Crystal  Symmetry  System  Functional  Remark  Substitution energy [eV]
Zr6C2NSe3  C2/m  I substituting for Se (site 1 of 2), 1 in 9  DFT-r2SCAN  -  2.6
Ge5Si2  Cm, #8  B-for-Si substitution (B_Si) (site 3 of 4), site fraction 1/12  DFT-HSE06  doubtful: it includes the strain energy of another functional's geometry  1.3
BeZnSi2As4  I-4  In substituting for Zn, 1 in 4  PET-MAD-S 1.6 (machine-learned potential)  -  0.6
B20 nickel monosilicide  -  Co-for-Ni substitution (Co_Ni), site fraction 1/16  DFT-r2SCAN  -  -0.4
Mg2STe3Zn2  Pm, #6  As-for-S substitution (As_S), site fraction 1/4  PBEsol+D3  doubtful: it includes the strain energy of another functional's geometry  2.6
B2Rh5Sc2Si  P4/mbm, #127  Ga-for-B substitution (Ga_B), site fraction 1/8  PET-MAD-S 1.6 (machine-learned potential)  -  0.8
Zn3In2Se6  R3  Pb substituting for In (site 2 of 2), 1 in 6  DFT-HSE06  doubtful: it includes the strain energy of another functional's geometry  1.6
BaZnP2O7  P-1  Ga substituting for Zn, 1 in 4  DFT-r2SCAN  -  1.7
S3Sc6Se2  C2/m, #12  P-for-S substitution (P_S) (site 2 of 2), site fraction 1/9  r²SCAN+SOC  -  0.5
AuCu4Sn3  Pmm2, #25  Zn-for-Au substitution (Zn_Au), site fraction 1/4  PET-MAD-S 1.6 (machine-learned potential)  -  0.0
CoSn2  I4/mcm  Pt substituting for Co, 1 in 8  DFT-PBEsol  -  -0.7
CdO3SnZn  P21/m, #11  Li-for-Zn substitution (Li_Zn), site fraction 1/4  rVV10  -  -0.5
burnt lime  -  As-for-O substitution (As_O), site fraction 1/16  DFT-PBEsol  -  8.0
B2NP  Pmc21, #26  Te-for-P substitution (Te_P), site fraction 1/16  DFT-r2SCAN  -  5.9
Ag3NaSe4Zr  P-43m, #215  Pb-for-Na substitution (Pb_Na), site fraction 1/4  PET-OMat-S (machine-learned potential)  -  2.0
Cu3FrNa2P2  R-3m, #166  Ba-for-Fr substitution (Ba_Fr), site fraction 1/4  OFR2  doubtful: it includes the strain energy of another functional's geometry  -0.7